First-principles data

At the r²SCAN level, tetragonal CoGe$_{3}$Ho (I4mm) shows a volume of 17.3 Å3/atom. According to r²SCAN, tetragonal Fe$_{3}$Ir (P4/mmm) has a volume of 12.7 Å3/atom. According to r²SCAN, orthorhombic GePt$_{2}$Rh (Fmmm) has a volume of 14.8 Å3/atom. According to r²SCAN, tetragonal Mo$_{7}$Nb (P4/mmm) has a volume of 15.9 Å3/atom. According to r²SCAN, tetragonal trisodium vanadate (I$\bar{4}$2m) has a volume of 14.6 Å3/atom. At the HSE level, monoclinic O$_{19}$Sr$_{7}$W$_{4}$ (C2/m) shows a volume of 13.3 Å3/atom. At the r²SCAN level, orthorhombic CsCu$_{3}$S$_{3}$ (Cmcm) shows a volume of 23.1 Å3/atom. At the r²SCAN level, cubic CHo₆Tl₂ (Fm-3m) shows a volume of 25.2 Å3/atom. According to r²SCAN, orthorhombic GaPSr (Pnma) has a volume of 24.3 Å3/atom. According to r2SCAN+rVV10, monoclinic O$_{8}$SnW$_{2}$ (C2/c) has a volume of 12.5 Å3/atom. According to HSE, orthorhombic InLa$_{2}$Te (Cmcm) has a volume of 33.5 Å3/atom. According to r²SCAN, tetragonal HfN$_{2}$Zr (P4/mmm) has a volume of 11.8 Å3/atom. At the r2SCAN+rVV10 level, monoclinic Ge$_{4}$S$_{6}$Si (Cc) shows a volume of 23.7 Å3/atom. According to r²SCAN, cubic CdNa$_{7}$ (Fm$\bar{3}$m) has a volume of 33.2 Å3/atom. According to HSE, orthorhombic AsMgPSn (I2$_{1}$2$_{1}$2$_{1}$) has a volume of 26.2 Å3/atom. At the r²SCAN level, CdSiP2 (I-42d) shows a volume of 21.2 Å3/atom.